Calculated properties

Calculations on PtNi3Mg2 (R-3m) with r2SCAN meta-GGA (remark: the magnetic order is undecided) yield a net magnetic moment μ of 0.18 μB per atom.
Calculations on AlIr4HfNaSi2 (P4/mmm) with r2SCAN meta-GGA yield a formation energy per atom of -0.81 eV per atom.
With r2SCAN meta-GGA, we obtain for a (13-4)-oriented Mo7TaN12 surface (Cm) a surface energy γ of 2.16 J/m².
Calculations on NaSnN (R3m) with r2SCAN+rVV10 yield an elastic shear modulus of 31 GPa and an elastic modulus of 78 GPa.
With r2SCAN meta-GGA, we obtain for AlCo5Zr4Y8 (Immm) a maximum atomic magnetic moment μ_max of 1.49 Bohr magnetons, a magnetization of 0.00 T and a magnitude of the spin polarisation of the Fermi-level density of states of 5 %.
Calculations on YBa2O3F (P4/nmm) with DD-r2SCANH with spin-orbit coupling yield an offset of the lowest direct gap above the band gap computed with DD-r²SCANH of 0.00 eV.
With RPBE, we obtain for a (010)-oriented SnZrGe surface (Cmcm) a DFT (RPBE) adsorption energy for H* of 0.11 eV.
Calculations on Zn5O4S (I-4) with r2SCAN meta-GGA yield a mass density of 5.39 g/cm3, a signed distance to the hull of all other phases (positive above) of 50 meV per atom and an atomisation energy per atom of 3.62 eV per atom.
Calculations on the (001) surface of Th3UC4 (P4/mmm) with r2SCAN+rVV10 yield a surface energy γ of 1.11 J/m².
Calculations on Bi2PbO4 (P-4) with optB86b-vdW yield a mass density of 8.96 g/cm3.
With DD-RSH-CAM with spin-orbit coupling, we obtain for Al2BaO4 (P63/mcm) a calculated VBM–CBM gap of 8.04 eV. Experimentally, Al2BaO4 (P63) has a band gap of 5.8 eV (approximate).
With r2SCAN+rVV10, we obtain for Ba2CaBiO6 (Fm-3m) a maximum atomic magnetic moment μ_max of 0.17 Bohr magnetons, a magnetization of 0.07 T, a magnitude of the spin polarisation of the Fermi-level density of states of 100 % and an energy of the lowest non-ferromagnetic order relative to the ferromagnetic state of 9.1 meV per magnetic atom.